PET-OMat-S (machine-learned potential) gives BaPbZr2O6 (Pmm2) (+1% uniaxial strain along [001]) an E(ε) − E(0) of 0.773 meV/atom and a uniaxial stress (+ tensile, − compressive) of 1.617 GPa.

EAM (force field) predicts that the Fe-Co-Ni compound Fe₂CoNi (Pmm2, No. 25) (under +2.4% shear between [001] and [010]) has an E(ε) − E(0) of 0.162 meV/atom and a tangential stress of 0.224 GPa.

PET-OMat-S (machine-learned potential) predicts that Hg2 S3 Se1 Zn2 (P3m1, No. 156) ((112̄0) biaxial strain, ε∥ = +2.4%, ε⊥ = 0) has an E(ε) − E(0) of 10.71 meV/atom and a mean in-plane stress σ∥ (positive = tensile) of 2.780 GPa.

EAM (force field) gives the Fe-Co-Pd-Ni compound Fe₃CoPd₄Ni₄ (Pmm2, No. 25) (ε_biax = +1.6% in the (001) plane) an E(ε) − E(0) of 2.299 meV/atom and a mean in-plane stress σ∥ (positive = tensile) of 1.706 GPa.